SnSi5C3Ge3 (space group Pmm2), B_C (site 1 of 3), 1/12 substitution by r2SCAN -> substitutional energy -0.85 eV
Sc10Ge3Te3 (space group P-62m), Bi substituting for Sc (next to 3 Ge, 10 Sc and 2 Te), 1 in 20 by r2SCAN -> substitutional energy 1.94 eV
La3CuSiS7 (space group P6_3), Te_S (site 2 of 3), 1/14 substitution by PBEsol -> substitutional energy 1.67 eV
Al6P5Sb (space group C2), Ge_Sb, 1/4 substitution by PBEsol+D3(BJ) (remark: doubtful: it includes the strain energy of another functional's geometry) -> substitutional energy 0.94 eV